First-principles data

Task: estimate the LDA on PBEsol geometries result for a random distribution of Nb on the Al sublattice of RuAl (Pm-3m, #221) (6.1 per 100 lattice sites, or 12% of the Al sites).
Answer: N(E_F) 0.74 states/(eV atom)

Task: estimate the HSE06-D3(BJ)//r²SCAN+rVV10 result for the etch step *InF + F2(g) → *InF-F + F (on 1 As), where F is shared with In (F2 splitting its F-F bond; once the site has reacted with 1 F2) on (110)-oriented InAs with a clean surface (1.57 nm² cell) (remark: not checked against measurements).
Answer: adsorption energy before reaction (negative if bound) -0.01 eV and reaction energy from the separated reactants to the product -5.40 eV

Q: What does G0W0@ωB97X-D3(BJ)//ωB97X-D3(BJ) give for gaseous Co(CO)2(NO)(OH2) (name: aquadicarbonyl(nitrosyl)cobalt) (remark: not checked against measurements; spin-contaminated)?
A: The BE of occupied level 1 (levels counted from the highest, degeneracies grouped) is 7.7 eV, the BE of occupied level 2 (levels counted from the highest, degeneracies grouped) is 7.8 eV, the BE of occupied level 3 (levels counted from the highest, degeneracies grouped) is 8.3 eV, the BE of occupied level 4 (levels counted from the highest, degeneracies grouped) is 8.5 eV, the BE of occupied level 5 (levels counted from the highest, degeneracies grouped) is 8.7 eV and the BE of occupied level 6 (levels counted from the highest, degeneracies grouped) is 9.1 eV.

Q: What does RPBE on r²SCAN geometries give for substitutional Be on the Ti site in amorphous Ti38B25N37 (mean over sites) (remark: not checked against measurements; a learned potential made the glass)?
A: The substitution energy relative to bulk Be and bulk Ti is 1.60 eV.

Task: estimate the DFT-r2SCAN result for P on Si's site with added H near the interface of HfO2/SiO2 on Si(001) (7.2 Å into the Si from interface 1, the upper (001) face of Si against SiO2) (remark: one site in one model; shallow levels aren't counted; the passivant doesn't stay bonded at the defect).
Answer: q(E_F = E_VBM), Si 2 e and q at E_F = E_CBM of Si 0.00 e

Task: estimate the r²SCAN ΔSCF on r²SCAN+rVV10 geometries result for an O atom (bonded to C, and to 3 Ta of the surface) of intact adsorbed HCOOH on pristine Ta(110) (coverage 0.81 per nm²) (remark: not checked against measurements).
Answer: BE(O 1s) + Φ(adsorbate-free surface) − BE(O 1s, O bonded to C in HCOOH gas) -1.82 eV, O 1s BE shift, initial-state part (adsorbate-free surface WF added, reference: O bonded to C in gas-phase HCOOH) 2.44 eV and O 1s BE shift due to final-state effects, referenced to O bound to C in HCOOH vapor (WF of the adsorbate-free surface added to the BE) -4.26 eV

Q: What does HISS give for interstitial H in the Si2N2O/Si(001) interface region (2.7 Å into the Si from interface 1, bonded to 1 N at charge +1, bonded to 1 Si at charge -1) (remark: one site in one model; one charge is only metastable; its depth differs with its charge; the same calculation in HSE06 missed its lab check)?
A: The +1/0 CTL with respect to the VBM of Si is 1.49 eV.

Task: estimate the r²SCAN + T-matrix and Boltzmann transport result for a Re-for-Mg substitution (Re(Mg)) in rock-salt MgO (charge +2, 3 unpaired electrons, no free-carrier scattering, 1e20 defects/cm³) (remark: this method missed its lab check on dopants that give free carriers; leaves out scattering by the defect's spin or reorientation).
Answer: κ_lat at 300 K with the defects modeled as pure mass disorder 41.8 W m⁻¹ K⁻¹

Task: estimate the r²SCAN+rVV10 result for the etch step (*As)2(*AsH)GaCl → the surface without it + GaCl(g) (GaCl leaving; once the site has reacted with 1 HCl) on (110) face of GaAs with no preadsorbed species (1.35 nm² cell) (remark: a structure isn't fully relaxed; it's only for a move to another site; its k-points omit Γ, so the gap may be too wide; the saddle may be that of another motion).
Answer: calculated electronic band gap of the thin slab in the transition structure, with surface states included 0.14 eV

Q: What does DFT-r2SCAN give for an In atom (bonded to 6 O; 2.81 Å from the defect) at interstitial H (charge -1; as H on metal; nearest metals In at 1.8 Å, In at 1.9 Å, In at 2.8 Å, Ga at 3.1 Å and In at 3.5 Å) in amorphous oxide with a metal composition of In:Ga:Zn = 5:1:6 (remark: not checked against measurements; a learned potential made the glass; usually not the lowest form at this charge; includes a lasting rearrangement of the glass; without the cell's charged background, about 0.2 eV higher per unit of positive charge; with the core hole its sign may differ)?
A: The initial-state In 1s core-level shift (CLS) from the mean In binding energy in the defect-free film is -0.26 eV and the defect-induced initial-state shift in the In 1s binding energy of the same atom is -0.14 eV.

Task: estimate the rev-vdW-DF2 result for the reaction HCHO* → CH2* + O* on Ir(111) precovered with 1.9 (EtCp) per nm² (1.61 nm² cell) (remark: not checked against measurements; an adsorbed state may be short-lived).
Answer: reaction energy with each species adsorbed separately -0.16 eV

Q: What does r²SCAN+rVV10 give for the etch step (*N)2(*NH)Si(SH) + HCl(g) → (*N)2(*NH)SiCl + H2S(g) (HCl replacing SH) on β-Si3N4(0001) with 6.0 NH2 and 6.0 NH per nm² (1.50 nm² cell)?
A: The zero-point energy correction to the reaction energy from separated reactants to separated products is 0.00 eV.

Q: What does r²SCAN+rVV10 on rev-vdW-DF2 geometries give for an ordered monolayer of the amine C18H39N (R-NH2 → RNH2*, R = octadecyl) on unfunctionalized ZrN(100) (3.18 molecules per nm², 1 per cell) (remark: this kind of calculation missed its lab check; such changes were mostly too negative)?
A: The coating-induced work function change is -1.01 eV.

Q: What does DFT-HSE06 give for a Pt-for-Mo substitution (Pt(Mo)) in 2H-MoSe2 (remark: a charge may not be stable)?
A: The lower end of the stable charge-state range is -2 e.

Task: estimate the vdW-DF2 result for CF2 adsorbed on bare Ni(100) (coverage 1.04 per nm², reacted: split into CF (on Ni) and F (on Ni), 1 C-F bond opened) (remark: the same calculation in r2SCAN+rVV10 missed its lab check; other products may be lower).
Answer: adsorption energy of the reacted state relative to the gas-phase molecule (negative if exothermic) -3.48 eV

Task: estimate the DFT-HSE06 result for a V_O–2H complex near the o-Hf0.5Zr0.5O2(100)/a-SiO2 interface (0.6 Å into the amorphous SiO2 from interface 1) (remark: one site in one model).
Answer: net spin moment of the cell at charge +2 0.00 μ_B

Q: What does TASK on r²SCAN geometries give for MgZnO2 (Pmc21) with 12.5% of the Mg sites occupied by Ga (2.6×10²¹ cm⁻³) (ordered alloy, periodic array of neutral dopants, at the undoped r2SCAN lattice, no spin-orbit coupling) (remark: the same calculation in HSE06 missed its lab check)?
A: The calculated band gap change of the undoped host at the same electron concentration in a jellium background is -0.184 eV, the optical bandgap increase of the undoped host with as many excess electrons in a homogeneous neutralizing background is 1.350 eV, the electron effective mass from the plasma frequency (undoped host in jellium, same n) is 0.593 mₑ and the unscreened ω_p of the jellium-compensated pristine host at equal electron concentration is 2.48 eV.

Task: estimate the PBEsol on r²SCAN geometries result for Zn in solid solution in IrSi (Pnma, #62) (rich limits set by the pure elements or spontaneous vacancies, ignoring other compounds) (remark: the same calculation in r2SCAN missed its lab check).
Answer: Q (V_Si mechanism, equilibrium, Ir-rich, from the most stable site) 3.01 eV and activation energy for Si-vacancy-mediated diffusion at equilibrium under Si-rich conditions, referenced to the most stable site 6.60 eV

Q: What does DFT-HSE06 give for the N–Sc complex (N(O)–Sc(Hf)) in ordered Hf0.5Zr0.5O2 (Pc, #7) (polar orthorhombic phase, Hf and Zr in alternate (001) planes, charge +1, spin 1/2, on the O site with 2 Hf and 1 Zr at a mean 2.11 Å, about C1 symmetry, nucleus: Zr with 6 O at 2.04 to 2.24 Å and 1 N at 2.21 Å, 2.21 Å from the atom with the most spin)?
A: The ⁹¹Zr quadrupole coupling constant C_Q is 25.7 MHz, the η is 0.58, the ∫(ρ↑ − ρ↓) dV over the atom's Voronoi cell is -0.009 electrons, the atomic s spin population ρ_s (PAW sphere) is -0.002 electrons and the N_d↑ − N_d↓ in the atom's PAW sphere is -0.008 electrons.

Task: estimate the rev-vdW-DF2 result for H loss from adsorbed cyclopentadienyl to give cyclo[CCHCHCHCH]* and H* on Pt(111).
Answer: r(C···H) of the scissile bond in the transition structure 1.68 Å, modulus of the imaginary harmonic frequency of the transition structure on a rigid slab 812 1/cm, net Bader charge on the adsorbate in the activated complex 0.11 e and zero-point energy contribution to the forward activation barrier -0.17 eV

Task: estimate the HISS result for O vacancy close to the GaN(0001)/HfO2 interface (0.8 Å into the amorphous HfO2 from interface 1, the Ga face, (0001), of GaN against HfO2) (remark: one site in one model; one charge is only metastable; the glass itself may hold the carrier; the same calculation in HSE06 missed its lab check).
Answer: -1/-2 CTL relative to the GaN VBM 4.80 eV

Q: What does rev-vdW-DF2//r²SCAN+rVV10 give for the etch step (*Ge)2GeH2 + H(g) → (*Ge)GeH3 + *Ge• (H• breaking the Ge-Ge back bond; once the site has reacted with 1 H2) on (111)-oriented germanium in which every top surface atom carries one H atom (1.25 nm² cell) (remark: not checked against measurements; includes the relief of any strain from the step before)?
A: The reaction energy from separated reactants to product is -1.48 eV.

Q: What does HSE06 ΔSCF on r²SCAN geometries give for an In atom (with a share of the trapped electrons; neighbours O at 2.06, 2.15 and 2.15 Å; nearest metal Ga at 2.57 Å; 1.32 Å from the defect) at an O vacancy (charge 0; the missing O was bonded to 1 In and 2 Ga; nearest metals In at 1.3 Å, Ga at 1.6 Å, In at 3.5 Å, Ga at 3.5 Å and Ga at 3.5 Å) in amorphous In-Ga oxide (In:Ga = 1:1) (remark: not checked against measurements; a learned potential made the glass; includes a lasting rearrangement of the glass)?
A: The ΔE_B(In 3d) with respect to the pristine-film In average is -0.05 eV.

Task: estimate the r²SCAN+rVV10 on rescaled r²SCAN geometries result for the bound Cl–vacancy pair, with the vacancy on the N site, in Ti2CN (I4_1/amd, #141) (remark: not checked against measurements; the lowest interstitial has a host atom off its site, which may take a high barrier to reach; in the undisturbed crystal it would dissolve less, bind to vacancies much more strongly and perhaps move faster; the small cell strains the interstitial, raising its energy).
Answer: log10 of the vacancy concentration per host atom required to trap 50% of the Cl at 100 °C -84.7, log10 of the vacancy concentration per host atom required to trap 50% of the Cl at 400 °C -46.7 and log10 of the vacancy concentration per host atom required to trap 50% of the Cl at 800 °C -29.1

Task: estimate the rev-vdW-DF2 result for HCN* on Rh(100) (remark: this method missed its lab check on binding energies).
Answer: harmonic-oscillator adsorption free energy at 10 Pa, 200 °C -0.96 eV, harmonic-oscillator adsorption free energy at 10 Pa, 300 °C -0.70 eV and harmonic-oscillator adsorption free energy at 10 Pa, 400 °C -0.45 eV

Q: What does harmonic transition-state theory on RPBE//rev-vdW-DF2 give for the reaction SiI3OCH(CH2N(CH3)2)(CH3)* → dmap* + SiI3* on Ni/Si-terminated NiSi(010) (axes b < a < c) (dmap: 1-dimethylamino-2-propoxide) (remark: the path may rise further; it probably has a faster way to split; may include a sideways shift of the top layer, which this method favours; only an estimate, as no saddle converged)?
A: The reactive sticking coefficient at 300 °C (log10) is -13.9.

Q: What does r²SCAN+rVV10 on rev-vdW-DF2 geometries give for an ordered monolayer of the carboxylic acid C5H10O2 (R-COOH → RCOO* + ½ H2, R = butyl) on bare NiAl(110) (3.46 molecules per nm², 2 per cell) (remark: this kind of calculation missed its lab check; such changes were mostly too negative)?
A: The coating-induced work function change is -1.67 eV.

Task: estimate the DFT-r2SCAN result for N on Si's site near the interface of nitrided SiO2 on Si(001) (7.6 Å into the Si from interface 1) (remark: one site in one model; shallow levels aren't counted).
Answer: q(E_F = E_VBM), Si 1 e and q at E_F = E_CBM of Si -1 e

Task: estimate the PBEsol ΔSCF on r²SCAN+rVV10 geometries result for an In atom (in CH3In; bonded to C, and to 3 Pd of the surface) of reacted InMe3 (split into CH3In (on Pd) and 2 × CH3 (on Pd)) on pristine Pd(111) (coverage 0.95 per nm²) (remark: not checked against measurements; other products may be lower).
Answer: work-function-corrected In 3d5/2 core-level shift relative to In bonded to 3 C in gaseous InMe3 (adsorbate-free surface Φ added) -1.28 eV

Task: estimate the r²SCAN+rVV10 result for the ligand transfer F* + Ga(NMe2)3 → NMe2* + GaF(NMe2)2, which hands NMe2 to a top Mg atom (originally bonded to 5 F) on (110)-oriented MgF2 surface (1.58 nm² cell) (remark: this method missed its lab check on barriers; a higher saddle may lie on the way; a lower path may exist).
Answer: energy barrier from the adsorbed state 1.90 eV, E_TS relative to the separated reactants -0.39 eV, barrier for the reverse step, starting from the adsorbed products 0.15 eV and effective activation energy E_a,eff (largest uphill climb from any state to a later one, desorption included) 4.05 eV

Q: What does PBEsol on HSE06 geometries give for the Y–H complex (Y(Zr)–H(i)) in monoclinic ZrO2 (P2_1/c, #14) (charge -1, spin 1/2, about C1 symmetry, nucleus: Zr with 7 O at 2.03 to 2.29 Å, 3.32 Å from the atom with the most spin) (remark: hardly checked against measurements for such a metal; this charge is never the stable one; much of the isotropic part may be the PAW potential's error; the isotropic part is numerically unsure by about 3 MHz; the orbital term is left out, and may be large; the isotropic part lacks core polarization)?
A: The isotropic component of the ⁹¹Zr hyperfine tensor is 6.84 MHz.

Task: estimate the LAK on r²SCAN geometries result for a Zn atom (bonded to 4 O; 3.55 Å from the defect) at interstitial H (charge +1; as a hydroxyl; nearest metals Zn at 2.4 Å, Ga at 2.4 Å, In at 2.6 Å, In at 2.6 Å and In at 2.7 Å) in amorphous oxide with a metal composition of In:Ga:Zn = 1:2:1 (remark: such values missed their lab check; a learned potential made the glass).
Answer: ⁶⁷Zn NQCC (C_Q) 16.4 MHz